First-principles data

Q: What does r²SCAN+rVV10 give for AgBaTe2Se4 [I-42m, no. 121]?
A: The absorption cross section per unit volume of a small sphere in water from 400 to 700 nm is 23 μm²/μm³ and the absorption cross section per unit volume of a small sphere in water from 700 to 1350 nm is 7.4 μm²/μm³.